Calculated properties

Q: What does r²SCAN+rVV10 give for a C atom (bonded to 2 O and C, and to O of the surface) of intact adsorbed acetic acid on clean monoclinic HfO$_2$($\bar{1}$11) surface (surface coverage 0.76 nm⁻²) (remark: at best metastable, as a reacted form is lower)?
A: The shortest C-O bond distance is 1.33 Å, the maximum bond distance r$_{max}$(C–O) is 1.55 Å, the length of the C–C bond is 1.51 Å, the C–O bond length to the surface is 1.40 Å and the height relative to the topmost heavy atom of the surface before adsorption is 1.0 Å.

Q: What does r2SCAN give for an O atom (bonded to 2 Ga and 1 Zn; 2.84 Å from the defect) at an O vacancy (charge 0; the missing O was bonded to 1 Ga and 2 Zn; nearest metals Ga at 1.5 Å, Zn at 1.7 Å, Zn at 1.9 Å, Ga at 2.7 Å and Ga at 2.7 Å) in amorphous InGaZnO$_4$ cooled from the melt at 270 K/ps (remark: not checked against measurements; a learned potential made the glass; includes a lasting rearrangement of the glass; with the core hole its sign may differ)?
A: The initial-state contribution to the O 1s binding energy shift from the average over O atoms in the defect-free film is -0.06 eV and the initial-state O 1s core-level binding energy shift relative to the same atom in the defect-free structure is 0.23 eV.

Task: estimate the CCSD(T)//PBE0-D3(BJ) result for gaseous Al(CH3CH2CH2CH2)(CH3)2 (partial pressure 10 Pa in 100 Pa of N$_2$) (remark: not checked against measurements).
Answer: base-10 logarithm of the equilibrium fraction of formula units that are monomeric at 100 °C 0.0, base-10 logarithm of the equilibrium fraction of formula units that are monomeric at 200 °C 0.0, base-10 logarithm of the equilibrium fraction of formula units that are monomeric at 300 °C 0.0 and base-10 logarithm of the equilibrium fraction of formula units that are monomeric at 400 °C 0.0

Q: What does HSE06-D3(BJ)//r²SCAN+rVV10 give for the etch step (*O)2HfF2 + HF(g) + H2O(g) → (*O)HfF3 + *OH + H2O(g) (HF breaking the Hf-O back bond, with H2O as the proton's relay; once the site has reacted with 1 HF; Hf in place of the reacting Si atom; the site also has a dative bond to *OH) on α-cristobalite SiO$_2$(101) slab terminated by 4.9 single Si–OH groups per nm² of surface (in-plane cell area of 1.63 nm²) (remark: r2SCAN+rVV10 missed its lab check on barriers; a lower path may exist; the saddle may be that of another motion)?
A: The activation barrier (from an intermediate) is 0.58 eV, the saddle-point energy relative to the separated-reactant asymptote is -0.94 eV, the reverse activation barrier measured from an intermediate state is 0.24 eV and the overall energy barrier (largest increase from any state to a subsequent one, including desorption) is 1.07 eV.

Q: What does r²SCAN+rVV10 give for a freestanding (001)-oriented tetragonal Hf$_{0.5}$Zr$_{0.5}$O$_2$ (P42/nmc) thin film with a thickness of 4 cation layers (indexed on a 3.6 × 3.6 × 5.2 Å cell, Hf and Zr in alternate planes, in-plane lattice relaxed, with areas as cut, bare) (remark: not checked against measurements; the film left that phase as it relaxed, and what it became depends on the search; the k-mesh can miss a band edge)?
A: The average ionization potential of the two surfaces is 8.47 eV, the depth of the conduction band minimum below the vacuum level, averaged over both faces is 3.88 eV and the theoretical bandgap energy (counting any surface states) is 4.59 eV.

Q: What does r2SCAN give for AlN (P63mc) (wurtzite structure, in uniaxial strain normal to (0001), lateral lattice held)?
A: The E$_{strain}$ at tensile strain ε = 1.2% is 1.8 meV atom⁻¹, the E$_{strain}$ at tensile strain ε = 3% is 11.2 meV atom⁻¹, the E$_{strain}$ at tensile strain ε = 6% is 44.1 meV atom⁻¹, the E$_{strain}$ at tensile strain ε = 9% is 96.7 meV atom⁻¹, the E$_{strain}$ at tensile strain ε = 12% is 165.0 meV atom⁻¹ and the E$_{strain}$ at tensile strain ε = 15% is 242.9 meV atom⁻¹.

Q: What does r2SCAN give for an O vacancy (charge +1; the missing O was bonded to 4 In; nearest metals In at 1.9 Å, In at 2.1 Å, In at 2.3 Å, In at 2.5 Å and Ga at 3.4 Å) in amorphous In-Ga oxide (In:Ga = 2:1) (remark: not checked against measurements; a learned potential made the glass; it may ionize in a larger cell; this form is never the stable one in HSE06)?
A: The root-mean-square width of the entire electron spin resonance spectrum arising from indium, gallium and hydrogen hyperfine interactions is 186.8 mT, the standard deviation of the complete electron paramagnetic resonance line shape from hyperfine coupling to all indium, gallium and hydrogen nuclei but the single largest contributor is 108.6 mT and the spin-density participation ratio normalised to a cell of about 180 atoms is 0.102.

Task: estimate the a collision-limit estimate on ωB97M-V//PBE0-D3(BJ) with Lindemann falloff result for the gas-phase reaction Al(N(CH3)2)(CH3)2 → Al(N(CH3)2)(CH3) + CH3 (remark: not checked against measurements).
Answer: upper-limit log10 k (k in s⁻¹) at 300 °C with 100 Pa of N$_2$ as bath gas -14.8